Calculated properties

Formula; Space group; Theory; Lowest optical phonon at the zone centre (negative if imaginary) [cm⁻¹]
BaAsH; P21/m; PBEsol; 48.02
Ge2NiF6; P-3; r2SCAN+rVV10; 56.55